- tetragonal CaAl2HfO6 (P4/mmm, No. 123): LDA computed min. direct gap 2.780 eV
- trigonal Ga2AsSb (P3m1, No. 156), lattice parameters set to In2AsSb values: LDA electronic density of states near the Fermi level (within about 0.2 eV) 0.062 states/eV per atom
- tetragonal ErFeNiSi2 (I-4m2, No. 119): MACE-MPA-0 (machine-learned potential) bulk modulus B 134 GPa
- TiOF2 (P4/mmm): PBEsol mh* (harmonic average over directions) 0.525 m_0
- monoclinic LaYNb2O8 (P2, No. 3): PBEsol mh* (harmonic average over directions) 1.879 m_0
- monoclinic W3Mo5N8 (C2/m, No. 12), +2% [001] uniaxial strain: PET-OMat-S (machine-learned potential) total energy per atom referenced to zero strain 5.556 meV/atom, stress along the uniaxial loading direction (positive for tension) 8.436 GPa
- MnFe5Ni6 (P4/mmm), -2% biaxial strain in the (001) plane: PBE net magnetic moment μ 1.4 μB per atom
- monoclinic HfTi3O8 (Pm, No. 6), -1% (001) biaxial strain: RPBE computed min. direct gap 3.326 eV
- Sr2TiBiO6 (Fm-3m): LDA volume per atom 14 Å³ per atom
- tetragonal KCuMnS2 (I-4m2, No. 119): PBEsol net magnetic moment μ 1.0 μB per atom
- monoclinic AlGaHfMoO8 (Cm, No. 8), +2.4% (010) biaxial strain: HSE06@PBE computed Eg 3.5 eV
- orthorhombic CuZr (Cmcm, No. 63), +1% [001] uniaxial strain: PBEsol volume per atom 17 Å³ per atom